DFT results

## orthorhombic TiRuAuPt (space group Pmmm)
GGA-PBEsol results
volume per atom: 14.8 Å3/atom